{"formula": "(0001) V5Si3N surface", "sg": "P63/mcm", "xc": "DFT (r2SCAN)", "specific surface energy [J/m^2]": 2.51}
{"formula": "ScHfRh2", "sg": "I4/mmm", "case": "spin-orbit: if heavy", "xc": "Eliashberg theory (on r2SCAN's linear response, with PBEsol's spin-orbit correction)", "r2SCAN superconducting transition temperature from isotropic Eliashberg theory including any spin-orbit correction [K]": 0.9, "anisotropic Eliashberg Tc (r2SCAN, with any spin-orbit correction) [K]": 1.8, "electron-phonon coupling constant λ": 0.50, "ωln [meV]": 12.5, "Sommerfeld coefficient γ (r2SCAN, SOC-corrected where applicable) [mJ/(mol K²)]": 10.28, "clean-limit London penetration depth (r2SCAN, with any spin-orbit correction) [nm]": 44}
{"formula": "PrZrN2", "sg": "R-3m", "xc": "isotropic Eliashberg theory in r2SCAN", "r2SCAN superconducting transition temperature from isotropic Eliashberg theory including any spin-orbit correction [K]": 3.3}
{"formula": "GaAlN2", "sg": "Pna21", "xc": "hybrid DFT (HSE06)", "theoretical smallest direct band-gap energy Eg,dir [eV]": 4.40}
{"formula": "FeCoNi3", "sg": "Cmcm", "xc": "OFR2", "atomic volume [Å^3/atom]": 10.6}
{"formula": "(001) ScTcSn4 surface", "sg": "I4/mcm", "xc": "DFT (r2SCAN)", "specific surface energy [J/m^2]": 1.02}
{"formula": "(110) Cu2ZnSiSe2S2 surface", "sg": "Pc", "xc": "DFT (r2SCAN)", "specific surface energy [J/m^2]": 0.33}
{"formula": "(10-10) Ti2Re surface", "sg": "P-3m1", "xc": "DFT (r2SCAN)", "specific surface energy [J/m^2]": 2.62}
{"formula": "Rb5Sb2As2", "sg": "C2/m", "xc": "r2SCAN, from the Fermi surface", "⟨ωp⟩ [eV]": 1.06}
{"formula": "monoclinic Gd2O3", "sg": "C2/m", "xc": "Boltzmann equation in r2SCAN", "remark": "without scattering by spins", "ratio of κL in the most conductive direction to that in the least conductive at 300 K (Boltzmann transport, r²SCAN)": 1.32, "smallest principal value of the lattice thermal conductivity tensor at 300 K calculated with the r²SCAN functional [W/mK]": 2.43, "directionally averaged lattice thermal conductivity κL at 300 K from the r2SCAN phonon BTE [W/mK]": 2.89, "lab value": "Gd2O3 (Ia-3): thermal conductivity = 0.1 W/(cm K)"}
{"formula": "MnNiAl2", "sg": "P4/mmm", "xc": "DFT (r2SCAN)", "ρ_calc [g/cm^3]": 5.48, "decomposition energy (negative if stable) [meV per atom]": 9, "atomisation energy per atom [eV atom⁻¹]": 4.26, "electronic density of states at the Fermi level N(EF) [per eV per atom]": 0.46}
{"formula": "nitratine (NaNO3)", "sg": "R-3c", "case": "element: N, hole: whole", "xc": "HSE06, with a whole hole", "HSE06 N K-edge energy at the first inflection point [eV]": 404.0, "N K-edge first-peak energy (HSE06) [eV]": 404.3, "X-ray absorption cross-section at the first maximum of the nitrogen K edge calculated with HSE06 [Mb]": 6.489, "HSE06 N K-edge XANES main peak position [eV]": 404.3}